Computed values

amorphous In-Ga-Zn oxide (In:Ga:Zn = 3:1:1), O atom (bonded to 2 Ga and 1 Zn at 1.82 to 1.99 Å), defect-free, quenched sample 6 by r2SCAN with semicore states (remark: such values missed their lab check; a learned potential made the glass) => quadrupole coupling C_Q of ¹⁷O 4.05 MHz
TiAlN2 in I41/amd, Be migration by the vacancy mechanism, an ordered alloy, on N's site, paired with a vacancy of N by r2SCAN => Bader charge of Be (at the transition state) -0.55 e, magnetic moment of Be (at the transition state) 0 μB, relaxation volume (at the transition state) 11.6 Å³, shortest Be-N distance (at the transition state) 1.53 Å
clean (110) surface of tungsten, O atom (in CO; bonded to C, and to 2 W of the surface) of reacted COS (split into CO (on W) and S (on W)), coverage 0.88 per nm² by r2SCAN ΔSCF on r2SCAN+rVV10 geometries (remark: not checked against measurements; other products may be lower) => core-level O 1s binding-energy shift (relative to O bonded to C in gaseous COS, after adding the adsorbate-free surface's work function) -3.81 eV, initial-state part of the O 1s shift (relative to O bonded to C in gaseous COS, after adding the adsorbate-free surface's work function) 0.29 eV, final-state (screening) part of the O 1s shift (relative to O bonded to C in gaseous COS, after adding the adsorbate-free surface's work function) -4.10 eV
amorphous InGaZn<sub>4</sub>O<sub>7</sub> with an amorphous HfO<sub>2</sub> overlayer, In atom (bonded to 5 O at 2.04 to 2.32 Å; 3.1 Å from the defect's centre; 0.5 Å into the amorphous InGaZn4O7 from the interface) at an O vacancy (charge +2; 2.0 Å into the amorphous InGaZn4O7 from the interface) in a stack by PBEsol ΔSCF on HSE06 geometries (remark: atoms' shifts narrowly missed their lab check; one small model of the interface; includes a wider rearrangement of the stack; atoms move off their sites) => core-level In 3d binding-energy shift (relative to the mean line inside the amorphous InGaZn4O7 without the defect) 0.53 eV, initial-state part of the In 3d shift (relative to the mean line inside the amorphous InGaZn4O7 without the defect) 0.58 eV, final-state (screening) part of the In 3d shift (relative to the mean line inside the amorphous InGaZn4O7 without the defect) -0.05 eV
(111) face of bare rhodium, ordered monolayer of the carboxylic acid C13H23F3O2 (R-COOH → RCOO* + ½ H2, R = 12,12,12-trifluorododecyl), 3.22 molecules per nm², 1 per cell by rev-vdW-DF2 (remark: this kind of calculation missed its lab check) => monolayer thickness (from the uncoated surface's top atom to the molecules', not counting H) 13.2 Å
Ir (fcc) sigma-3 (112)[1-10] symmetric tilt grain boundary containing Co, one solute atom per 0.72 nm² by r2SCAN (remark: only its sign was checked against measurements) => Rice-Wang change in the work of separation per solute atom (negative if embrittling) (solute at its most stable site on either fracture surface) -0.27 eV, change in the work of separation per area (solute at its most stable site on either fracture surface) -0.06 J/m²
In-Ga-Zn oxide (amorphous, 1:4:1 metal atomic ratio), O atom (bonded to 2 Ga and 1 Zn; 3.44 Å from the defect) at interstitial H (charge +1; as a hydroxyl; nearest metals Ga at 2.3 Å, Zn at 2.3 Å, Ga at 2.4 Å, Ga at 2.5 Å and In at 2.8 Å) by r2SCAN (remark: not checked against measurements; a learned potential made the glass; without the cell's charged background, about 0.2 eV higher per unit of positive charge; with the core hole its sign may differ) => initial-state O 1s binding-energy shift (relative to its element's mean in the defect-free film) -0.08 eV, initial-state O 1s binding-energy shift (relative to the same atom without the defect) 0.13 eV
SiClF<sub>3</sub>(ads) → SiClF<sub>2</sub>(ads) + F(ads) on CoSi<sub>2</sub>(110) with mixed Co/Si termination by harmonic transition-state theory on rev-vdW-DF2 (remark: this method missed its lab check on barriers; DFT didn't follow the whole path) => log10 of the forward rate constant in s⁻¹ (200 °C) 2.8, log10 of the forward rate constant in s⁻¹ (300 °C) 4.4, log10 of the forward rate constant in s⁻¹ (400 °C) 5.5, log10 of the backward rate constant in s⁻¹ (300 °C, per site at unit coverages) 0.5, log10 of the reaction probability per collision from the gas (300 °C) -9.1
H/Si(001)-(2×1) (fully covered apart from the reacting sites), band of the antisymmetric Si-C stretch of C bonded to four Si (mixed with the rock of SiH2 bonded to C and Cl; the higher in wavenumber of 2 such; one mode per cell) at the reacting site after the step SiH2Cl2(g) → SiH2Cl* + Cl* (at the two atoms of one dimer (bare Si and bare C)), 2.4 nm² cell by r2SCAN+rVV10 (remark: not checked against measurements; the product may have lower forms) => infrared intensity (per cell, field normal to the surface) 0.1 km/mol
amorphous InGaO_x (In/Ga = 1/2), In atom (with a share of the trapped electrons; neighbours O at 2.13, 2.24, 2.25 and 2.31 Å; nearest metal Ga at 2.78 Å; 2.2 Å from the defect) at an O vacancy (charge 0; the missing O was bonded to 3 Ga; nearest metals Ga at 1.5 Å, In at 2.2 Å, Ga at 2.8 Å, Ga at 2.9 Å and Ga at 3.4 Å) by r2SCAN (remark: a learned potential made the glass) => gain of s electrons in the atom's sphere (relative to the same atom without the defect) 0.09
Si(001) surface covered with SiO<sub>2</sub>, Si dangling bond (backed by three Si, a centre of the Pb family) near the interface, 0.9 Å into the Si from interface 1, total charge 0, reaction: Si-F + H2O → Si-OH + HF by r2SCAN+rVV10 (remark: one path at one site in one model; the products have a lower arrangement; not checked against measurements) => reverse barrier 0.81 eV
H-covered Ru(0001) (θ = 1 ML, fcc sites), C atom (in a molecule with no bond to the surface; bonded to 2 H and 2 C; one of 2 alike) of intact adsorbed Ru(EtCp)2, coverage 0.99 per nm² by r2SCAN on r2SCAN+rVV10 geometries => Bader charge of C (ground state) 0.08 e, Bader charge of C (with the core hole, counting its charge) -1.08 e, adsorbate's gain of Bader electrons with the core hole (which overstates the charge transfer) 0.24
monoclinic HfO<sub>2</sub>, Sn<sub>Hf</sub>–Cu<sub>i</sub> complex, in its lowest form at each charge by HSE06 (remark: the supercell may bias an open shell's anisotropy; not checked against measurements) => lowest principal value of the elastic dipole (positive if it expands the crystal) (charge +2, Fermi level at the valence band top) 2.7 eV, middle principal value of the elastic dipole (positive if it expands the crystal) (charge +2, Fermi level at the valence band top) 10.5 eV, highest principal value of the elastic dipole (positive if it expands the crystal) (charge +2, Fermi level at the valence band top) 14.1 eV
hydroxylated α-Al<sub>2</sub>O<sub>3</sub>(0001) surface with 15.3 bridging OH groups per nm², band of the antisymmetric C-H stretch of CH2 bonded to two C (one mode per cell) at the reacting site after the step Ru(chd)(CO)3 → Ru(chd)(CO)2* + CO (chd = 1,3-cyclohexadiene), 1.4 nm² cell by PBEsol (remark: not checked against measurements; the product may have lower forms) => infrared intensity (per cell, field normal to the surface) 0.0 km/mol
Si2CN4 in Aea2, interstitial W by DD-RSH-CAM (remark: a lower state may be missing; the carriers may be the host's own; a charge may not be stable; this method missed its lab check) => highest stable charge 4 e, lowest stable charge -3 e
RuO<sub>4</sub> adsorbed on the clean Ti(0001) surface, coverage 0.84 per nm², intact by r2SCAN+rVV10 (remark: partly dissociated, with a bond stretched by over 18%; the slab's magnetism is unchecked; the slab's magnetism is probably much exaggerated; at best metastable, as a reacted form is lower in r2SCAN+rVV10; some Bader basins are ill defined) => net Bader charge on the adsorbate -3.23 e
Co in Fm-3m, (775) surface, unreconstructed, vicinal to (111) by PBEsol (remark: not checked against measurements) => work function 4.93 eV [measured: Co (fcc, Fm-3m): work function 5 eV]
monoclinic (P21/c) Hf0.5Zr0.5O2 with Sc on 9.38% of the cation sites and V on 9.38% of the cation sites, stress-free, one quasi-random Hf13Zr13Sc3V3O64 cell by r2SCAN (remark: not checked against measurements) => mean optical permittivity 4.98
amorphous InGaZnO4 (cooled at 3 K/ps), O atom (bonded to 1 In and 2 Ga; 2.20 Å from the defect) at interstitial H (charge +1; as a hydroxyl; nearest metals Ga at 2.5 Å, In at 2.7 Å, Ga at 2.9 Å, In at 3.1 Å and Zn at 3.1 Å) by HSE06 on r2SCAN geometries (remark: such values missed their lab check; a learned potential made the glass; the sign means little, as η is near 1) => quadrupole coupling C_Q of ¹⁷O 3.79 MHz
oxygen vacancy near the HfSiO<sub>4</sub>/Si(001) interface, 0.9 Å into the amorphous HfSiO4 from interface 1, the upper (001) face of Si against HfSiO4, total charge 0, reaction: Si-Si + H2 → Si-H + H-Si by HSE06 + transition-state theory with a kT/h prefactor (remark: one path at one site in one model; not checked against measurements) => log10 of the zero-point-corrected forward rate per second (at 125 °C) -4.8, log10 of the zero-point-corrected forward rate per second (at 400 °C) 2.7, log10 of the zero-point-corrected reverse rate per second (at 125 °C) -12.0, log10 of the zero-point-corrected reverse rate per second (at 400 °C) -1.6
In-Ga-Zn oxide (amorphous, 10:1:1 metal atomic ratio), O atom (bonded to 4 In; 3.43 Å from the defect) at an O vacancy (charge +2; the missing O was bonded to 2 In and 1 Zn; nearest metals Zn at 1.9 Å, In at 2.2 Å, In at 2.3 Å, In at 3.2 Å and In at 3.5 Å) by HSE06 on r2SCAN geometries (remark: such values missed their lab check; a learned potential made the glass) => quadrupole coupling C_Q of ¹⁷O 3.31 MHz
reaction Zr(CH3)2Cp2* → Zr(CH3)2(Cp)* + (Cp)* on Al-terminated D023-ZrAl3(110) by rev-vdW-DF2 (remark: this method puts whole depositions too far uphill) => reaction energy (each species adsorbed separately) -0.79 eV
amorphous InGaZn<sub>4</sub>O<sub>7</sub> with an amorphous Al<sub>2</sub>O<sub>3</sub> overlayer, O vacancy with 2 N in place of 2 O beside it (charge 0; 0.7 Å into the amorphous Al2O3 from the interface; nearest its centre are N at 1.0 Å, Al at 1.3 Å and Al at 1.7 Å) in a stack by PBEsol on HSE06 geometries (remark: atoms' shifts narrowly missed their lab check; one small model of the interface; includes a wider rearrangement of the stack; atoms move off their sites) => initial-state O 1s binding-energy shift caused by the defect (one atom 3.4 Å from the defect's centre, the higher in value of 2 sorts there) 0.48 eV, initial-state O 1s binding-energy shift caused by the defect (one atom 3.6 Å from the defect's centre) 0.60 eV, initial-state O 1s binding-energy shift caused by the defect (one atom 3.8 Å from the defect's centre) 0.16 eV, initial-state O 1s binding-energy shift caused by the defect (one atom 4.0 Å from the defect's centre) -0.10 eV, initial-state O 1s binding-energy shift caused by the defect (one atom 4.3 Å from the defect's centre) -0.72 eV, initial-state O 1s binding-energy shift caused by the defect (one atom 4.5 Å from the defect's centre) 0.11 eV
a C vacancy near the interface of SiO2 on the polar faces of 4H-SiC (model 3), 6.4 Å into the 4H-SiC from interface 1, the Si face, (0001), of 4H-SiC against SiO2, at a site bonded to 4 Si by HSE06 (remark: one site in one model; this method missed its lab check; includes rebonding) => vertical level above valence band of 4H-SiC (charge -1 to -2) 3.57 eV, relaxation energy after the vertical transition (charge -1 to -2) 0.73 eV, vertical level above valence band of 4H-SiC (charge -2 to -1) 2.18 eV, relaxation energy after the vertical transition (charge -2 to -1) 0.65 eV, mass-weighted displacement ΔQ between the charge states (-1/-2) 3.3 amu^½ Å